crystal, space group, case, functional, remark, surface energy [J/m2]
PdAg2, Pnma, "(001) surface, 9.1 Å film", GAM, doubtful: it includes the strain energy of another functional's geometry, 0.7
Ni2AuAgSn4, C2/m, "(010) surface, 10.2 Å film", BEEF-vdW, doubtful: it includes the strain energy of another functional's geometry, 0.8